First-principles data

compound & space group & theory & result & lab value \\
\hline
rhombohedral titanous fluoride & - & BLYP & spin magnetic moment μ_S on the titanium atom 0.73 Bohr magnetons & - \\
Ti₂Ga intermetallic & P6₃/mmc, no. 194 & BLYP & spin magnetic moment μ_S on the titanium atom 0.00 Bohr magnetons & - \\
C14 TiCr2 & P63/mmc & HSE06+D3 & spin magnetic moment μ_S on the titanium atom 0.29 Bohr magnetons; spin magnetic moment μ_S on the chromium atom 1.58 Bohr magnetons & - \\
tetragonal TiRh & - & MS2 & spin magnetic moment μ_S on the titanium atom 0.00 Bohr magnetons & - \\
eta-Ti₄Ni₂O & - & AM05 & spin magnetic moment μ_S on the titanium atom 0.00 Bohr magnetons; spin magnetic moment μ_S on the nickel atom 0.00 Bohr magnetons & - \\
titanium(III) oxide chloride & Pmmn, no. 59 & r2SCAN+D3 & spin magnetic moment μ_S on the titanium atom 0.64 Bohr magnetons & - \\
A15 Ti3Ir & Pm-3n & HSEsol & spin magnetic moment μ_S on the titanium atom 0.33 Bohr magnetons & - \\
titanium(III) oxybromide & Pmmn, no. 59 & revPBE+D3 & spin magnetic moment μ_S on the titanium atom 0.00 Bohr magnetons & - \\
TiMn2 & P63/mmc & optB86b-vdW & spin magnetic moment μ_S on the titanium atom 0.00 Bohr magnetons; spin magnetic moment μ_S on the manganese atom 0.00 Bohr magnetons & - \\
half-Heusler titanium cobalt antimonide & - & GGA-PBEsol & spin magnetic moment μ_S on the titanium atom 0.00 Bohr magnetons; spin magnetic moment μ_S on the cobalt atom 0.00 Bohr magnetons & - \\
CdI2-type TiCl2 & P-3m1 & optB88-vdW & spin magnetic moment μ_S on the titanium atom 1.09 Bohr magnetons & - \\
Magnéli phase tetratitanium heptaoxide & - & r²SCAN & spin magnetic moment μ_S on the titanium atom 0.30 Bohr magnetons & - \\
Na2Ti2As2O & I4/mmm & MS2 & spin magnetic moment μ_S on the titanium atom 0.45 Bohr magnetons & - \\
half-Heusler TiNiSb & - & r²SCAN & spin magnetic moment μ_S on the titanium atom 0.00 Bohr magnetons & - \\
B2 TiCo & Pm-3m, no. 221 & r²SCAN & spin magnetic moment μ_S on the titanium atom 0.27 Bohr magnetons; spin magnetic moment μ_S on the cobalt atom 1.41 Bohr magnetons & - \\
titanium(II) bromide & P-3m1, no. 164 & vdW-DF2 & spin magnetic moment μ_S on the titanium atom 1.52 Bohr magnetons & - \\
β-Ti₃Au & - & r2SCAN+D4 & spin magnetic moment μ_S on the titanium atom 0.28 Bohr magnetons & - \\
spinel LiTi2O4 & Fd-3m & HSEsol & spin magnetic moment μ_S on the titanium atom 0.56 Bohr magnetons & - \\
B19 TiPd & Pmma, no. 51 & PBE0 & spin magnetic moment μ_S on the titanium atom 1.00 Bohr magnetons & - \\
hexagonal pentatitanium trisilicide & - & r2SCAN0 & spin magnetic moment μ_S on the titanium atom 0.51 Bohr magnetons & - \\
B19 TiPt & Pmma & AM05 & spin magnetic moment μ_S on the titanium atom 0.00 Bohr magnetons & - \\
perovskite YTiO₃ & Pnma, no. 62 & revPBE & spin magnetic moment μ_S on the titanium atom 0.65 Bohr magnetons & ordered moment 0.77 μB (powder, for Ti, low temperature, neutron diffraction) \\
Ti5Ge3 & P63/mcm & revPBE & spin magnetic moment μ_S on the titanium atom 0.00 Bohr magnetons & - \\
TiCoSn intermetallic & F-43m, no. 216 & PBE+D3 & spin magnetic moment μ_S on the titanium atom 0.25 Bohr magnetons; spin magnetic moment μ_S on the cobalt atom 0.32 Bohr magnetons & - \\